Calculated properties

With HSE06, we obtain for F6 Ga1 Tl1 (R$\bar{3}$) (remark: doubtful) a harmonic mean of the directional hole effective masses of 2.068 m0.